{"formula": "clean (110) facet of Mo", "case": "reaction Mo(C6H6)2 → C12H11Mo* + H* (by C-H scission) at a full inhibitor layer of bis(dimethylamino)dimethylsilane (bound by SiMe2(NMe2)2 → SiC6H17N2* + ½ H2; 2.0 per nm²), A = 1.54 nm² per cell", "xc": "optB88-vdW//r2SCAN+rVV10", "remark": "not checked against measurements; a structure isn't fully relaxed; the inhibitors move aside, over an unknown barrier", "reaction energy before product desorption, relative to the separated reactants [eV]": 0.50}
{"formula": "amorphous SiO2 surface with an OH density of 4.1 nm⁻²", "case": "reaction O-H* + HfCp(NMe2)3 → O-Hf(C5H5)(NMe2)2* + HNMe2 (HfCp(NMe2)3 = (cyclopentadienyl)tris(dimethylamido)hafnium) at a full inhibitor layer of butylphosphonic acid (bound by BuPO3H2 + OH* → PC4H10O3* + H2O; 3.4 per nm²), less one molecule per cell,, A = 1.45 nm² per cell", "xc": "optB88-vdW//r2SCAN+rVV10", "remark": "not checked against measurements; a spectator ligand has slipped on or left its metal; one patch of a glass that a learned potential made; the slab has a lower form", "ΔE‡ relative to the separated reactants [eV]": -0.37, "activation energy Ea referenced to the adsorbed state [eV]": 1.04, "TS energy on the inhibited surface relative to that on the uninhibited surface, each at its best site [eV]": 1.54, "reaction energy before product desorption, relative to the separated reactants [eV]": -0.64, "ΔE, separated reactants → separated products [eV]": -0.65}
{"formula": "Si adlayer on the Ir(211) surface", "case": "in-plane cell area 1.09 nm²", "xc": "RPBE//rev-vdW-DF2", "mean energy of formation per adsorbate from SiH4(g) and H2(g) at 12.8 per nm² [eV]": -1.01}
{"formula": "zincblende Ge0.5Si0.5", "sg": "F-43m, no. 216", "case": "hafnium on the germanium site, ordered approximant, 1e20 defects/cc, charge state 0, Hf in its relaxed off-site position", "xc": "HSE06 (partly with r2SCAN force constants) + T-matrix and Boltzmann transport", "remark": "the same calculation in r2SCAN missed its lab check; from a small supercell, whose images affect the defect strongly; the real, disordered material conducts heat much less well", "average rate of phonon scattering by defects at 0.5 THz from bond-stiffness changes alone [ns⁻¹]": 0.059, "average rate of phonon scattering by defects at 1 THz from bond-stiffness changes alone [ns⁻¹]": 1.1, "average rate of phonon scattering by defects at 1.5 THz from bond-stiffness changes alone [ns⁻¹]": 9.9, "average rate of phonon scattering by defects at 2 THz from bond-stiffness changes alone [ns⁻¹]": 120, "average rate of phonon scattering by defects at 3 THz from bond-stiffness changes alone [ns⁻¹]": 100, "average rate of phonon scattering by defects at 4 THz from bond-stiffness changes alone [ns⁻¹]": 68}
{"formula": "Cu", "sg": "Fm-3m, no. 225", "case": "vacancy-assisted lithium migration, replacing copper, with a copper-site vacancy as its partner", "xc": "optB86b-vdW on r2SCAN geometries", "remark": "not checked against measurements", "migration barrier in all three dimensions [eV]": 0.70, "peak energy of the highest impurity–vacancy exchange step, measured from the most strongly bound impurity–vacancy pair [eV]": 0.29, "solute–vacancy binding enthalpy at 0 K (positive when the pair is bound) [eV]": 0.03}
{"formula": "reaction [Y(H2O)8]³⁺ + NH3 ⇌ [Y(NH3)(H2O)7]³⁺ + H2O in aqueous solution", "xc": "PBE0-D3(BJ)/SMD//B3LYP-D4 with no outer waters", "remark": "the same calculation in ωB97M-V/SMD missed its lab check; the method's mean absolute error on like measurements is 8.8 log units", "log10 of the stability constant at 25 °C": 2.1}
{"formula": "o-HfO2", "sg": "Pca2_1, no. 29", "case": "lutetium on the hafnium site, total magnetic moment 2 μB for q = +1 and 1 μB for q = 0", "xc": "DFT-HSE06", "remark": "the same atoms are lower as another defect", "mass-weighted structural difference ΔQ = (Σ mi ΔR_i²)^½ between charge states +1 and 0 [amu^½ Å]": 3.27, "largest single-atom relaxation between charge states +1 and 0 [Å]": 0.18}
{"formula": "cleavage of the Si–O bond by HF in water for the Si(OSiH3)3-OH cluster model of SiO2", "case": "microsolvated by 3 extra waters, 1 mol/L etchant, associative route", "xc": "DLPNO-CCSD(T)/CBS//B3LYP-D4 plus ωB97M-V/SMD solvation", "remark": "this method missed its lab check", "Gibbs energy change ΔG for forming the prereaction complex from the separated reactants at 25 °C [kJ/mol]": 28.3, "Gibbs free energy of the first transition state (Si-F bond formation and 2 H transfers) relative to the separated reactants at 25 °C [kJ/mol]": 73.2, "free energy of intermediate 1 (adduct) at 25 °C with respect to the separated reactants [kJ/mol]": 60.6, "G(TS2, 2 H transfers) − G(separated reactants) at 25 °C [kJ/mol]": 67.9, "Gibbs free energy of the second intermediate (adduct) relative to the separated reactants at 25 °C [kJ/mol]": 30.3, "Gibbs free energy of TS3 (Si-O bond cleavage) relative to the separated reactants at 25 °C [kJ/mol]": 44.7}
{"formula": "InGaZnO4 with an amorphous structure", "case": "O atom (bonded to 2 In and 2 Zn; 3.16 Å from the defect) at an O vacancy (charge 0; the missing O was bonded to 3 In and 1 Zn; nearest metals In at 1.5 Å, In at 2.0 Å, In at 2.4 Å, Zn at 2.5 Å and Zn at 3.1 Å)", "xc": "HSE06 on r2SCAN geometries", "remark": "such values missed their lab check; a learned potential made the glass", "C_Q (e²qQ/h) of ¹⁷O [MHz]": 4.12}
{"formula": "Cu-substituted Pd(111) (one host atom replaced in the top layer)", "xc": "rev-vdW-DF2", "remark": "this method missed its lab check on pure metals", "reaction energy ΔE for host + Cu(s) → Cu-substituted host + Pd(s) [eV]": -0.18, "segregation energy relative to the equivalent site 4.5 Å below the surface (negative if this site is favored) [eV]": 0.07}
{"formula": "a-InGaZnO (In:Ga:Zn = 1:1:2)", "case": "O atom (bonded to 2 Ga and 2 Zn; 3.44 Å from the defect) at interstitial H (charge -1; as a hydroxyl; nearest metals Zn at 2.3 Å, Zn at 2.3 Å, Ga at 2.5 Å, Ga at 2.8 Å and In at 3.0 Å)", "xc": "HSE06 on r2SCAN geometries", "remark": "such values missed their lab check; a learned potential made the glass; metals trap two of the electrons, and in HSE06 such forms are almost never as stable as charge +1", "C_Q (e²qQ/h) of ¹⁷O [MHz]": 3.12}
{"formula": "gas-phase conversion of MoCl5 to Mo(SiHCl2)Cl4 via silylation by SiH2Cl2 with release of HCl", "xc": "transition-state theory with Eckart tunneling on PW6B95-D3(BJ)//ωB97X-D3(BJ) (ωB97X-V for some structures)", "remark": "not checked against measurements", "log10 of the high-pressure-limit rate constant (cm³ molecule⁻¹ s⁻¹) at 100 °C": -27.0, "log10 of the high-pressure-limit rate constant (cm³ molecule⁻¹ s⁻¹) at 200 °C": -24.5, "log10 of the high-pressure-limit rate constant (cm³ molecule⁻¹ s⁻¹) at 300 °C": -22.8, "log10 of the high-pressure-limit rate constant (cm³ molecule⁻¹ s⁻¹) at 400 °C": -21.6}